The (11-20) surface of GaAlPSb in R3m (4.1 Å film) was studied in PBE+D3 (remark: doubtful: it includes the strain energy of another functional's geometry), where its surface energy σ equals 0.59 J/m2.